DFT results

| compound | symmetry | case | theory | remark | result | expt. |
|---|---|---|---|---|---|---|
| PdSnSe4 | P2/c, No. 13 | - | HSE06+D3 | - | calculated direct gap Eg^dir 0.57 eV; ρ 6.78 g/cm³; signed distance to the hull of all other phases (positive above) 27 meV per atom | - |
| BaTaNbSe4 | Pbcm, No. 57 | temperature: 300 | derived from AMSET without the carriers' screening of phonons (r2SCAN's bands fitted to HSE06's, with spin-orbit coupling), and from the phonons' Boltzmann equation (r2SCAN) | - | maximum p-type thermoelectric figure of merit at 600 K (κL scaled from 300 K) 0.43 | - |
| ordered Sn0.2Si0.8Se1.2S0.8 | I-4, No. 82 | - | HSE | - | magnetic moment per atom 0.00 μB/atom | - |
| SrCaAlGeO6 | F-43m | - | r2SCAN+rVV10 | - | calculated energy band gap 0.00 eV | - |
| WMo2Se2S4 | P3m1, No. 156 | carriers: holes | full matrix elements in PBEsol, on HSE06's bands | - | mobility of holes computed using the full matrix elements 780 cm2/V·s | - |
| ordered Mg0.75Hg0.25Te | I-42m, No. 121 | - | r2SCAN+rVV10 | - | mean atomic volume 33.8 Å3/atom | - |
| magnesium antimonide | P213, No. 198 | - | r2SCAN+rVV10 | - | ρ 3.60 g/cm³; signed distance to the hull of all other phases (positive above) 64 meV per atom | Mg3Sb2 (hexagonal, P-3m1): density 3.99 g/cm³ (298 K) |
| Dy4MgAl3B16 | Pmm2, No. 25 | - | r²SCAN | 4f moments left out | magnetic moment per atom 0.00 μB/atom | - |